DFT results

compound  system  theory  remark  maximum energy along the proposed reaction path, relative to the separately adsorbed reactants [eV]
surface reaction acac* + HI* → Hacac* + I* on copper (111)  Hacac: acetylacetone (enol), acac: acetylacetonate  optB88-vdW//rev-vdW-DF2  the same calculation in rev-vdW-DF2 missed its lab check; no saddle, as the path falls straight to the products; the top lies below the separated reactants or products  -0.08